Computed values

[HSE06@PBE] orthorhombic O₃SiZn (space group Ibam), +3% equibiaxial strain in (001): calculated band gap = 5.32 eV